formula & space group & system & method & remark & result \\
\hline
MnFe$_{2}$Co$_{3}$ & P4/mmm & +2.4% biaxial strain parallel to (110), zero out-of-plane strain & hybrid DFT (HSE06) & - & calculated electronic band gap 0.00 eV \\
Sn3Si7 & I-4m2 & +1.5% uniaxial strain along [110] & DFT-PBEsol & doubtful: the average over energy may be far from the value at the Fermi level itself, and can even change the other way & average DOS within approximately ±0.2 eV of the Fermi level 0.146 states/eV per atom \\
Ti$_{2}$PtSi$_{2}$ & Immm & - & DFT-PBEsol & - & average DOS within approximately ±0.2 eV of the Fermi level 0.684 states/eV per atom; polycrystalline shear modulus in the Voigt-Reuss-Hill approximation 96.38 GPa; aggregate Young's modulus Y (VRH) 245.2 GPa; ħω_p (directional average) 3.701 eV; ρ × λ (directional average) 12.71 10⁻¹⁶ Ω m²; polycrystalline Poisson's ratio ν (Hill average) 0.272 \\
Mg$_{3}$STe$_{2}$ & P-3m1 & -1% (10-10) biaxial strain & DD-r2SCANH & - & calculated electronic band gap 1.61 eV \\
BeHgGeSe4 & I-4 & - & DFT-PBEsol & doubtful & static dielectric constant κ 14.1 \\
Zn$_{2}$SnSiAs$_{3}$P & P1 & - & DFT (LDA) & - & calculated electronic band gap 0.66 eV \\
GaB$_{2}$NSb$_{2}$ & P3m1 & - & DFT-PBEsol & - & volume per atom 16.0 A^3/atom \\
RbPtO$_{6}$Cl & P312 & - & r2SCAN+D3(BJ)-ATM & - & lowest zone-center optical phonon frequency (negative if imaginary) 69.29 1/cm; mean electronic dielectric constant ε$_{∞}$ 4.240; static refractive index n(0) averaged over directions 2.059; optical birefringence (extraordinary minus ordinary) -0.665 \\
Pd$_{2}$LiCd$_{5}$ & Cmmm & - & hybrid DFT (HSE06) & doubtful: it relaxed to a cell whose proportions differ from the given one's by over 8% & average DOS within approximately ±0.2 eV of the Fermi level 0.257 states/eV per atom \\
CaCu$_{4}$Zn$_{2}$ & I4/mmm & - & r2SCAN+SOC & - & calculated electronic band gap 0.00 eV \\
MgAu$_{2}$SnTe$_{4}$ & I-4 & - & DFT-PBEsol & - & ΔH$_{f}$ -0.21 eV atom⁻¹ \\
TiV$_{3}$C$_{4}$ & Pmm2 & - & AM05 & - & average DOS within approximately ±0.4 eV of the Fermi level 0.614 states/eV per atom \\